DFT results

B2GP-PLYP-D3(BJ)//ωB97X-D3(BJ) predicts that the gas-phase dissociative ionization e⁻ + SnMe(NMe2) → Sn(NMe2)⁺ + CH3 + 2 e⁻ (remark: not checked against measurements) has a thermochemical threshold energy at 0 K of 8.63 eV.
HSE06 on r²SCAN+rVV10 geometries predicts that Hf0.5Zr0.5O2 (polar orthorhombic Pca2₁) doped with Ga on 12.5% of the cation sublattice and charge-balanced by vacancies on 3.12% of O sites (fully relaxed, one Hf14Zr14Ga4O62 SQS, uniform shift-across (SA) switching path through Pbcm, O passing through the cation planes) (remark: not checked against measurements; includes an atom's hop to another site) has a switching barrier of 170.1 meV per formula unit.
r²SCAN + T-matrix predicts that Ru on Al's site in wurtzite AlN in P63mc (charge +1) (remark: not checked against measurements; the defect's scattering is probably a little low; a weak resonance can come from the cell's size) has a resonant phonon-scattering frequency of 2.8 THz.
r2SCAN predicts that HfO2 (polar orthorhombic Pca2₁) doped with Fe on 6.25% of the cation sublattice and charge-balanced by vacancies on 1.56% of O sites (zero stress, single Hf30Fe2O63 SQS cell, homogeneous polarization switching with polar and spacer layers interchanged) (remark: not checked against measurements) has an energy of the reversed state relative to the start, with the dopants left in place of 12.4 meV per formula unit and a spontaneous polarization (half the charge switched along c) of 47.6 μC/cm².